Computed values

At the DFT-r2SCAN level, a Ga atom (bonded to 4 O; 2.64 Å from the defect) at interstitial H (charge +1; as a hydroxyl; nearest metals Ga at 2.4 Å, Ga at 2.5 Å, Ga at 2.5 Å, Ga at 2.6 Å and Zn at 2.8 Å) in amorphous InGaZnO4 of low density (5.24 g/cm³) (remark: not checked against measurements; a learned potential made the glass; without the cell's charged background, about 0.2 eV higher per unit of positive charge; with the core hole its sign may differ) shows an initial-state Ga 1s binding energy relative to the average for gallium in the defect-free film of 0.13 eV and a change in the atom's initial-state Ga 1s binding energy on introducing the defect of 0.21 eV. According to rev-vdW-DF2//r2SCAN+rVV10, bis(cyclopentadienyl)cobalt adsorbed on a full inhibitor layer of (dimethylamino)trimethylsilane (bound by SiMe3(NMe2) + H* → SiC3H9* + C2H7N; 2.8 per nm²) on non-crystalline SiO2 with 4.1 surface OH groups per square nanometer (1.45 nm² supercell) (remark: not checked against measurements; one patch of a glass that a learned potential made; the slab has a lower form) has a non-dissociative adsorption energy (negative if bound) of -0.45 eV.